DFT results

According to r2SCAN, Al5Ge (#65) has a magnetization M of 0.00 μB per atom. At the derived from a search for surface states (r2SCAN) level, CdCa3O4 (#65) (remark: may differ on a face or cut of like energy) shows a fraction of the bulk semilocal band gap retained at the surface of 81 %. According to r2SCAN, the (001) surface of scheelite-type BaMoO4 (I41/a) has a surface energy per unit area of 0.43 J m⁻². According to r2SCAN+U+rVV10, Re2W5O22 (#2) has a formation energy of -2.00 eV atom⁻¹. According to G0W0@r2SCAN, K2MgSe2 (Ibam) (start: r²SCAN) has a minimum direct gap from r²SCAN-based G₀W₀ of 4.72 eV and an Eg,dir − Eg (G0W0 on r2SCAN) of 0.25 eV. At the rev-vdW-DF2 level, In4Cd4Pd4IrLi3 (#225) shows a formation energy of -0.40 eV atom⁻¹. At the r2SCAN level, Ag14ZnSn (Amm2) shows a magnetization M of 0.00 μB per atom. According to r2SCAN, Na6CrO8 (#31) has a magnetization M of 0.00 μB per atom.